{"formula": "SrCaZnAs2", "sg": "Cmc21", "case": "holes", "xc": "HSE06 + SOC", "highest power factor normalised by the relaxation time at 300 K [×10¹⁰ W/(m K² s)]": 4.1, "highest power factor normalised by the relaxation time at 600 K [×10¹⁰ W/(m K² s)]": 14, "highest power factor normalised by the relaxation time at 900 K [×10¹⁰ W/(m K² s)]": 27}
{"formula": "MnFe5Al6", "sg": "Cmmm, no. 65", "xc": "DFT (PBEsol)", "resistivity ρ_a at T = 300 K [micro-ohm cm]": 50, "resistivity ρ_b at T = 300 K [micro-ohm cm]": 54, "c-axis resistivity at 300 K [micro-ohm cm]": 32}
{"formula": "rhombohedral cesium trichlorogermanate", "sg": "R3m, no. 160", "xc": "r2SCAN+rVV10 and r2SCAN", "position of the strongest Raman peak [cm-1]": 187, "strongest Raman peak area as % of total spectral area": 70, "Raman efficiency (strongest line) [×10⁻⁹ per cm per sr]": 7500, "total Raman scattering efficiency S [×10⁻⁹ per cm per sr]": 11000, "isotropic average of the electronic dielectric tensor": 3.91}
{"formula": "Ba2GaGeN", "sg": "P2_1/m, no. 11", "xc": "r2SCAN+rVV10", "rate of change of the top mode's frequency with pressure [cm-1/GPa]": 7.1, "Grüneisen constant of the highest-frequency vibration": 0.53, "lowest mode Grüneisen parameter γ_i, excluding modes below 50 cm-1": 0.0, "bulk modulus [GPa]": 45}